Calculated properties

Within TASK, the (101) surface plane of Y₅GaAl₄ in P4/mmm, no. 123 (10.5 Å film) is found to have an electronic DOS in a window of about ±0.2 eV centered on the Fermi energy of 0.380 states/eV per atom.
The (110) surface plane of Ba₄PoI₄ in C2/m, no. 12 (9.2 Å film) was studied in rev-vdW-DF2 (remark: doubtful: it includes the strain energy of another functional's geometry), where its surface energy per unit area equals 0.46 J m⁻².
The (112̄0) surface plane of Ta₂CN in P3m1, no. 156 (4.8 Å film) was studied in GGA-PBEsol, where its vacuum work function equals 3.97 eV.
In substituting for Zn in Ni6Zn2N in P4/mmm (1 in 8) was studied in r²SCAN, where its electronic DOS in a window of about ±0.4 eV centered on the Fermi energy equals 0.704 states/eV per atom.
The (100) surface plane of AgAuCuSn in P2₁/m, no. 11 (10.2 Å film) was studied in HSE, where its vacuum work function equals 4.40 eV.
Within r2SCAN+SOC, Mg3AgCu2 in P4/mmm is found to have an electronic DOS in a window of about ±0.4 eV centered on the Fermi energy of 0.288 states/eV per atom.
The (100) surface plane of Ta₅Ru in C2/m, no. 12 (14.5 Å film) was studied in MACE-MPA-0 (machine-learned potential), where its surface energy per unit area equals 2.90 J m⁻².
NbRu₂Li in Fm3̄m, no. 225 was studied in r²SCAN, where its electronic DOS in a window of about ±0.4 eV centered on the Fermi energy equals 0.740 states/eV per atom.
Within GGA-PBEsol, TaTiRu₄Rh₂Al₄ in I4mm, no. 107 is found to have a computed bandgap energy of 0.00 eV.
A free-standing 2D crystal of HfZrVS₆ in Cm, no. 8 (2 layers) was studied in rVV10, where its electronic DOS in a window of about ±0.2 eV centered on the Fermi energy equals 0.439 states/eV per atom, its spin polarisation in the vicinity of the Fermi level equals 99.42 % and its maximum site-projected spin moment equals 1.021 μB.
Ni₃Au₃InSn₅ in P3m1, no. 156 was studied in HSE, where its electronic DOS in a window of about ±0.4 eV centered on the Fermi energy equals 0.346 states/eV per atom.
Sc₄SiPS₂ in I4̄m2, no. 119 was studied in MACE-MPA-0 (machine-learned potential), where its formation energy equals -1.52 eV per atom.
Within HSE, the (110) surface plane of W₂MoCo₃ in Pmm2, no. 25 (4.3 Å film) is found to have a computed bandgap energy of 0.00 eV.
The (001) surface plane of VSn in I4/mmm, no. 139 (7.4 Å film) was studied in rSCAN, where its vacuum work function equals 4.55 eV.
A Ge atom occupying an Al lattice site (site 2 of 3) in ScIn₂Al₃N₆ in Cm, no. 8 (1 in 9) was studied in HSE, where its computed largest eigenvalue gap in the neighborhood of the Fermi level equals 2.446 eV and its computed ε(lowest unoccupied) − ε(highest occupied) equals 0.000 eV.
Within LDA, Ti₂Se₃ in R3̄c, no. 167 (remark: doubtful: it includes the strain energy of another functional's geometry) is found to have a formation energy of -1.18 eV per atom.
A S atom occupying an O lattice site in Ba₂ScAsO₆ in Fm3̄m, no. 225 (1 in 24) was studied in r²SCAN, where its mean distance between the dopant and its 2 nearest neighbours equals 2.262 Å and its relative change in mean atomic volume equals 3.547 %.
Within GGA-PBEsol, Fe2Pd8Pt in C2/m is found to have a net magnetic moment μ of 0.83 μB/atom.
An As atom occupying a Se lattice site in BaAl₂S₂Se₂ in Cccm, no. 66 (25% As) was studied in HSE, where its computed largest eigenvalue gap in the neighborhood of the Fermi level equals 2.237 eV, its computed ε(lowest unoccupied) − ε(highest occupied) equals 1.029 eV, its total spin magnetic moment of the cell equals 1 μB and its maximum site-projected spin moment equals 0.422 μB.
The (110) surface plane of Ba₂LaRhO₆ in Fm3̄m, no. 225 (6.0 Å film) was studied in r2SCAN+D3(BJ), where its maximum site-projected spin moment equals 0.888 μB.
Within HSE, SrZnSi in P6₃/mmc, no. 194 is found to have an electronic DOS in a window of about ±0.4 eV centered on the Fermi energy of 0.155 states/eV per atom.
Within HSE, the neutral Rb vacancy in Rb₂HfClBr₅ in I4mm, no. 107 (36-atom cell, from the pure elements) (remark: doubtful: it includes the strain energy of another functional's geometry) is found to have a formation energy E_f of 5.44 eV.
Within HSE, Co4CuSe8 in F-43m is found to have a computed bandgap energy of 0.00 eV.
Within PBEsol+D3(BJ), the neutral As vacancy (site 2 of 4) in Ga₂AlAs₂Sb in Pm, no. 6 (24-atom cell) is found to have a computed ε(lowest unoccupied) − ε(highest occupied) of 0.000 eV.